Calculated properties

At the PBEsol level, the (110) surface of V3GaC (Cmcm) (5.7 Å film) shows a surface formation energy of 3.05 J/m^2. At the PET-OMat-S (machine-learned potential) level, HfZr2N(11-20) surface (R-3m) (9.6 Å thin film) shows a surface formation energy of 1.76 J/m^2. At the r2SCAN level, RuIn3(100) surface (P42/mnm) (14.0 Å thin film) shows a surface formation energy of 1.54 J/m^2. At the r2SCAN level, the (100) surface of Ta2AuAl (I4/mmm) (3.9 Å film) shows a surface formation energy of 2.22 J/m^2. At the LDA level, Ti3W4(0001) surface (R-3m) (6.3 Å thin film) (remark: doubtful: it includes the strain energy of another functional's geometry) shows a surface formation energy of 3.52 J/m^2. At the SevenNet-l3i5 (machine-learned potential) level, CsTiO6I(11-20) surface (P312) (7.8 Å thin film) shows a surface formation energy of 0.50 J/m^2. According to HSE06, EuNiSi2(001) surface (Cmcm) (6.0 Å thin film) (remark: not the ground state; doubtful: it includes the strain energy of another functional's geometry) has a surface formation energy of 1.29 J/m^2. At the r2SCAN level, the (010) surface of CoTiRhSe4 (Cm) (5.2 Å film) shows a surface formation energy of 0.75 J/m^2. According to LDA, Mn3Pt2Ni5(110) surface (Pmmm) (6.3 Å thin film) (remark: doubtful: it includes the strain energy of another functional's geometry) has a surface formation energy of 2.60 J/m^2. At the HSE06 level, TaCo2Ni(100) surface (I-4m2) (7.2 Å thin film) (remark: doubtful: it includes the strain energy of another functional's geometry) shows a surface formation energy of 2.60 J/m^2. At the MS-PBEl level, D03 V3Al(110) surface (4.2 Å thin film) (remark: doubtful: it includes the strain energy of another functional's geometry) shows a surface formation energy of 2.27 J/m^2. At the r2SCAN level, the (100) surface of CaLa2As2 (P4/mbm) (8.0 Å film) shows a surface formation energy of 1.29 J/m^2. At the rev-vdW-DF2 level, the (001) surface of LaRhSn2 (Cmcm) (6.9 Å film) (remark: doubtful: it includes the strain energy of another functional's geometry) shows a surface formation energy of 0.97 J/m^2. According to BEEF-vdW, InMnF3(100) surface (Ama2) (8.1 Å thin film) (remark: not the ground state; doubtful: it includes the strain energy of another functional's geometry) has a surface formation energy of 0.20 J/m^2. According to PET-OMat-S (machine-learned potential), Ti3Sn2N5(100) surface (C2/m) (5.0 Å thin film) has a surface formation energy of 0.05 J/m^2. According to PET-OMAD-S (machine-learned potential), the (001) surface of BaCa2Sn (Cmcm) (4.5 Å film) has a surface formation energy of 0.48 J/m^2. According to LDA, Sc2AsSe(11-20) surface (R-3m) (9.5 Å thin film) (remark: doubtful: it includes the strain energy of another functional's geometry) has a surface formation energy of 1.33 J/m^2. At the PBEsol level, TiV6Mn2(100) surface (C2/m) (13.2 Å thin film) shows a surface formation energy of 3.38 J/m^2. At the MEAM (force field) level, Pt5Al(10-10) surface (P-62m) (8.3 Å thin film) shows a surface formation energy of 2.18 J/m^2. At the r2SCAN+D3(BJ)+SOC level, the (010) surface of AgHg2InS4 (Cm) (4.1 Å film) (remark: doubtful: it includes the strain energy of another functional's geometry) shows a surface formation energy of 0.35 J/m^2. According to HSE06, La4YCu5(110) surface (P4/mmm) (5.0 Å thin film) (remark: doubtful: it includes the strain energy of another functional's geometry) has a surface formation energy of 0.82 J/m^2. According to MACE-MPA-0 (machine-learned potential), MnIr3(11-20) surface (P-6m2) (5.4 Å thin film) has a surface formation energy of 2.72 J/m^2. According to r2SCAN, Sr4SbTe2Cl(100) surface (I4/mmm) (9.8 Å thin film) has a surface formation energy of 0.35 J/m^2. At the WC level, SrVCoP2(100) surface (I-4m2) (3.8 Å thin film) (remark: doubtful: it includes the strain energy of another functional's geometry) shows a surface formation energy of 1.57 J/m^2.